[GGA-PBEsol] K₂MnH₆ (110) in #225, 5.7 Å slab: net spin moment = 0.3 μ_B/atom
[HSE06] Sc2CrH6 in Fm-3m, Mn substituting for Cr, 1 in 4 (remark: doubtful): computed max. energy gap near E_F = 1.268 eV, net spin magnetization integrated over the cell = 0.250 μ_B, largest atomic spin magnetic moment = 0.029 μ_B
[r²SCAN] Pt8Ga in I4/mmm, Ni substituting for Pt (next to 2 Ga and 10 Pt), 1 in 24: lattice parameter a = 8.278 angstrom, c-axis lattice parameter = 3.936 angstrom, ⟨d_NN⟩ (dopant site, 12-fold coordination) = 2.723 angstrom, change in average atomic volume = -0.913 %
[r²SCAN+D3(BJ)] Ag₄SiSe₄ (010) in #8, 17.6 Å slab: CBM depth below vacuum = 5.3 eV
[GGA-PBEsol] CoRh₄PtNi₂ in #8: E_f = 0.0 eV per atom
[r²SCAN-L] Y₃Se₂ in #167 (remark: doubtful: it includes the strain energy of another functional's geometry): E_f = -1.4 eV per atom
[HSE06] LiCaCl₃ in #161, Sr_{Ca}, 1 of 6 replaced: computed max. energy gap near E_F = 7.075 eV, computed HOMO-LUMO gap = 7.075 eV
[HSE06] MgRuIrGe in #216: average DOS within approximately ±0.2 eV of the Fermi level = 0.206 states/eV per atom, average electron speed at the Fermi level = 11.40 10⁵ m/s
[GGA-PBEsol] Hf₂NbAl in #123, Al_{Hf}⁰, pure-element reservoirs, 32-atom supercell: formation enthalpy = -0.4 eV
[LDA] CsSiTe₃ in #9, V_{Te}⁰ (site 4 of 6), 40-site supercell: computed max. energy gap near E_F = 0.967 eV, computed HOMO-LUMO gap = 0.967 eV
[LDA] enargite Cu₃AsS₄, N_{S} (site 2 of 3), 1 of 16 replaced (remark: doubtful: it includes the strain energy of another functional's geometry): ΔE_sub = 1.5 eV
[r²SCAN] In3B2PAs4 in Imm2, (100) surface, 7.6 Å film: average nearest-neighbor distance ⟨d_NN⟩ = 2.279 angstrom, film thickness (nucleus to nucleus) = 6.983 angstrom, shortest interatomic contact = 1.926 angstrom
[GGA-PBEsol] HfZrNb2N4 in P3m1, W substituting for Nb (site 1 of 2), 1 in 8: ΔE_sub = 2.1 eV
[HSE06] MgIn₂ (010) in #8, 6.7 Å slab: computed bandgap = 0.0 eV
[r²SCAN+rVV10] CaMnF₆ in #12 (remark: doubtful: it includes the strain energy of another functional's geometry): E_f = -3.3 eV per atom
[OFR2] SrRh₂As₂ (101) in #139, 19.1 Å slab: work function = 4.2 eV